Pb substituting for Si in Hf5Si3 (P63/mcm) (1 in 12) was studied in GGA-PBEsol, where its substitution energy equals 2.30 eV.
Within r²SCAN, $\mathrm{Ga_{Zn}}$ (5-fold site) in Sr$_{3}$Ag$_{3}$Zn$_{8}$ (C2/m, No. 12) (1 in 16) is found to have a substitution energy of -0.39 eV.
Within r2SCAN+SOC, C substituting for Se in rock-salt ScSe (Fm-3m) (1 in 16) is found to have a substitution energy of 1.11 eV.
Within MACE-MPA-0 (machine-learned potential), Sr substituting for La in CaLa2CoBi (P2/m) (1 in 12) is found to have a substitution energy of 0.60 eV.
Sb substituting for Sc (15-fold site) in Sc5Si3 (P63/mcm) (1 in 20) was studied in GGA-PBEsol, where its substitution energy equals 1.30 eV.
$\mathrm{Ga_{Ge}}$ in A15 Cr$_{3}$Ge (1 in 8) was studied in GGA-PBEsol, where its substitution energy equals 0.33 eV.
$\mathrm{Si_{In}}$ in InB$_{4}$P$_{5}$ (Imm2, No. 44) (1 in 5) was studied in PET-OMAD-S (machine-learned potential), where its substitution energy equals -0.61 eV.
$\mathrm{Si_{P}}$ (next to 4 Al) in ordered Ga$_{0.5}$Al$_{0.5}$P$_{0.5}$Sb$_{0.5}$ (P$\bar{4}$m2, No. 115) (1 in 8) was studied in DFT-LDA, where its substitution energy equals 1.77 eV.
$\mathrm{Zn_{In}}$ in Ba$_{4}$In$_{2}$O (I4$_{1}$/amd, No. 141) (1 in 8) was studied in HSE, where its substitution energy equals 1.14 eV.
Within r²SCAN, $\mathrm{Mn_{Ti}}$ in TiNb$_{6}$Ga (Amm2, No. 38) (1 in 4) is found to have a substitution energy of 0.95 eV.
$\mathrm{Si_{Nb}}$ in NbO (Pm$\bar{3}$m, No. 221) (1 in 12) was studied in TM (remark: doubtful: it includes the strain energy of another functional's geometry), where its substitution energy equals 2.37 eV.
Within PET-OMat-S (machine-learned potential), $\mathrm{Se_{Cl}}$ (site 2 of 2) in NiCl$_{2}$ (P6$_{3}$mc, No. 186) (1 in 16) (remark: doubtful: it includes the strain energy of another functional's geometry) is found to have a substitution energy of 1.61 eV.